First-principles data

aqueous cleavage of the Si-N bond of SiCl(OH)2-NHSiH3 (a cluster model of nitride with leftover Cl) by HF2⁻, 3 additional explicit H₂O, etchant at 1 mol L⁻¹, associative reaction path by ωB97M-V/SMD//B3LYP-D4 (remark: this method missed its lab check; a lower path may exist; ωB97M-V's Si-N barriers are far below those from measured etch rates) => gas-phase electronic contribution to the activation free energy at 25 °C -25.2 kJ mol⁻¹, continuum solvation component of the Gibbs free energy barrier at 25 °C 20.0 kJ mol⁻¹, ZPE part of the Gibbs barrier (25 °C) 16.8 kJ mol⁻¹, thermal enthalpy contribution to ΔG‡ at 25 °C -2.0 kJ mol⁻¹, entropic barrier −TΔS‡ at 25 °C 58.6 kJ mol⁻¹
the aqueous cleavage of the Si-Si bond of SiF2-Si on an edge of a ten-atom cage cut from silicon and capped with H, as on a (100) face (a cluster model of silicon) by OH⁻ with N(CH3)4⁺, 3 further explicit waters, etchant at 1 mol/L, its parts already together, associative path by ωB97M-V/SMD//B3LYP-D4 (remark: this method missed its lab check; rough, as its top isn't a saddle) => gas-phase electronic contribution to the activation free energy at 25 °C -39.9 kJ mol⁻¹, continuum solvation component of the Gibbs free energy barrier at 25 °C 10.7 kJ mol⁻¹, ZPE part of the Gibbs barrier (25 °C) 5.3 kJ mol⁻¹, thermal enthalpy contribution to ΔG‡ at 25 °C 1.3 kJ mol⁻¹, entropic barrier −TΔS‡ at 25 °C 56.4 kJ mol⁻¹
OH⁻ attack on a Ge(SiH3)(OH)2-SiH3 cluster representing SiGe with Ge–Si bond rupture in aqueous medium, 4 additional explicit H₂O, etchant at 1 mol L⁻¹, associative reaction path by ωB97M-V/SMD//B3LYP-D4 (remark: this method missed its lab check; ωB97M-V's barriers for Ge and SiGe are far above those from measured etch rates) => gas-phase electronic contribution to the activation free energy at 25 °C -83.2 kJ mol⁻¹, continuum solvation component of the Gibbs free energy barrier at 25 °C 83.0 kJ mol⁻¹, ZPE part of the Gibbs barrier (25 °C) 13.9 kJ mol⁻¹, thermal enthalpy contribution to ΔG‡ at 25 °C -2.1 kJ mol⁻¹, entropic barrier −TΔS‡ at 25 °C 59.1 kJ mol⁻¹
HF2⁻-mediated Si–N bond breaking in the Si(NH2)3-NH2 cluster model of silicon nitride in water, no further explicit solvent waters, etchant at 1 M, associative pathway by ωB97M-V/SMD//B3LYP-D4 (remark: this method missed its lab check; with so few waters the barrier may be far off; ωB97M-V's Si-N barriers are far below those from measured etch rates) => gas-phase electronic contribution to the activation free energy at 25 °C 10.2 kJ mol⁻¹, continuum solvation component of the Gibbs free energy barrier at 25 °C 10.3 kJ mol⁻¹, ZPE part of the Gibbs barrier (25 °C) 12.1 kJ mol⁻¹, thermal enthalpy contribution to ΔG‡ at 25 °C 1.7 kJ mol⁻¹, entropic barrier −TΔS‡ at 25 °C 33.0 kJ mol⁻¹